| compound | symmetry | case | theory | remark | result |
|---|---|---|---|---|---|
| monoclinic NiAu2 | C2/m | (001) facet, 13.4 Å film | PBEsol+DMFT | - | theoretical band gap 0.00 eV |
| ZrTeSe4 | C2/m | sheet, 1 layer | r2SCAN+D3(BJ) | - | cleaving energy 0.33 J m-2 |
| rhombohedral Zr7CrN8 | R-3m | neutral zirconium vacancy defect (VZr) (site 1 of 4), 48-atom cell, from the pure elements | PBEsol | - | defect formation enthalpy ΔH_f 3.58 eV |
| orthorhombic Co3Si | Cmcm | (100) facet, 9.3 Å film | PBEsol | - | E_surf 3.23 J m-2 |
| orthorhombic K2LiAlP2 | Ibam | - | HSEsol | - | reciprocal of the direction-averaged inverse hole effective mass 1.793 m_e |
| cubic Ba2TaNbO6 | Fm-3m | indium on the tantalum site (InTa), 1 in 4 | PBEsol | doubtful | electronic DOS in a window of about ±0.4 eV centered on the Fermi energy 0.312 states/eV per atom |
| tetragonal V5Cr4 | I4/mmm | - | r2SCAN+rVV10 | - | electronic DOS in a window of about ±0.2 eV centered on the Fermi energy 0.956 states/eV per atom |
| In3Al4P6As | Cm | Pb substituting for Al (site 3 of 4), 1 in 12 | MACE-MPA-0 (machine-learned potential) | - | energy of substitution 1.89 eV |
| monoclinic WMo3P6As2 | Cm | silicon on the phosphorus site (SiP) (site 2 of 6), 1 in 18 | SOGGA | doubtful: it includes the strain energy of another functional's geometry | energy of substitution 0.54 eV |
| monoclinic TiV3O8 | Pm | neutral oxygen vacancy defect (Va_O) (site 4 of 8), 24-atom cell, from the pure elements | r2SCAN | - | defect formation enthalpy ΔH_f 4.54 eV |
| tetragonal B2NP | P-4m2 | (100) facet, 10.1 Å film | r2SCAN | doubtful: the gap is so narrow that the bands may be crossed or inverted | theoretical lowest direct band-gap energy E_dir 0.979 eV |
| CsNaPtAs2 | C2/c | neutral Cs vacancy, 30-atom cell, from the pure elements | SOGGA11 | doubtful: it includes the strain energy of another functional's geometry | defect formation enthalpy ΔH_f 0.55 eV |
| tetragonal MgCu2SnSe4 | I-42m | neutral selenium vacancy defect (VSe), 32-atom cell, from the pure elements | SOGGA | doubtful: it includes the strain energy of another functional's geometry | defect formation enthalpy ΔH_f 1.54 eV |
| orthorhombic CsH2I | Pmmn | (010) facet, 11.1 Å film | LDA | - | E_vac − E_CBM 1.53 eV |
| Ni2AgSn4 | C2/m | - | LDA | - | theoretical band gap 0.00 eV |
| monoclinic cobalt pyrovanadate (Co2V2O7) | C2/m | (010) facet, 12.7 Å film | r2SCAN+rVV10 | - | theoretical band gap 0.85 eV |
| hexagonal LaTiGe3 | P6_3/mmc | gadolinium on the lanthanum site (GdLa), 1 in 6 | HSEsol | - | electronic DOS in a window of about ±0.4 eV centered on the Fermi energy 0.217 states/eV per atom; spin polarization around the Fermi energy -0.14 %; net μ_spin per cell 7.013 μB; maximum spin magnetic moment on a single atom 7.104 μB |
| monoclinic Na5GaGe2 | P2_1/m | lead on the gallium site (PbGa), 1 in 4 | AM05 | doubtful: it includes the strain energy of another functional's geometry | energy of substitution 0.87 eV |
| B2 ruthenium aluminide | Pm-3m | - | PBEsol+DMFT | - | largest persistent d-electron local moment in the paramagnet 0.124 μB; max. d-shell μ_inst 1.410 μB |
| monoclinic CaIrNi | C2/m | neutral nickel vacancy defect (VNi), 36-atom cell | optB88-vdW | - | electronic DOS in a window of about ±0.4 eV centered on the Fermi energy 0.736 states/eV per atom |
| tetragonal Ni3Fe | P4/mmm | lithium on the nickel site (LiNi) (next to 12 Ni), 1 in 24 | PBEsol | - | electronic DOS in a window of about ±0.4 eV centered on the Fermi energy 1.167 states/eV per atom; spin polarization around the Fermi energy -43.48 %; net μ_spin per cell 33.94 μB; maximum spin magnetic moment on a single atom 2.611 μB |
| Nb2VAu | P4/mmm | (110) surface, 4.6 Å film | r2SCAN | - | electronic DOS in a window of about ±0.2 eV centered on the Fermi energy 0.859 states/eV per atom |
| monoclinic Ba2BiSbO6 | C2/m | - | r2SCAN | - | theoretical band gap 2.24 eV |
| monoclinic VNb2TaO8 | P2/m | scandium on the niobium site (Sc_Nb), 1 in 4 | r2SCAN | - | energy of substitution -3.45 eV |
| Sc3Pd12Sb | P4/mmm | neutral Pd vacancy (site 2 of 5), 32-atom cell, from the pure elements | PBEsol | - | defect formation enthalpy ΔH_f 1.03 eV |
| trigonal PdTl2F6 | P-3m1 | - | PBEsol | - | second-order elastic constant C13 18.51 GPa; second-order elastic constant C33 33.52 GPa; second-order elastic constant C44 6.86 GPa; Poisson's ratio (Hill) 0.355; v_L (polycrystal) 2.341 km s⁻¹; v_t (polycrystal) 1.111 km s⁻¹ |
| hexagonal Y10In3Te3 | P-62m | bromine on the tellurium site (BrTe), 1 in 6 | r2SCAN | - | electronic DOS in a window of about ±0.4 eV centered on the Fermi energy 0.709 states/eV per atom |
| monoclinic Cs2Ag2TiTe4 | P2 | - | DD-RSH-CAM | - | theoretical band gap 1.87 eV |
| rhombohedral TiMoC2 | R-3m | (10-10) facet, 5.3 Å film | BEEF-vdW | - | electron work function 4.39 eV |
| Ag8As | I4/mmm | (100) surface, 8.7 Å film | r2SCAN | doubtful | electron work function 4.30 eV |
| triclinic W3OsS4 | P-1 | - | HSE06 | - | ΔH_f -0.21 eV atom⁻¹ |
| SrCa7 | Fm-3m | Ba substituting for Sr, 1 in 4 | r2SCAN-L | doubtful: it includes the strain energy of another functional's geometry | energy of substitution 0.16 eV |